| formula | symmetry | method | modulus of rigidity [GPa] | elastic modulus (E) [GPa] |
|---|---|---|---|---|
| Cu5O2(PO4)2 | P-1 | r²SCAN | 41 | 105 |
| monoclinic HfZrO | P21/c, No. 14 | r²SCAN | 105 | 263 |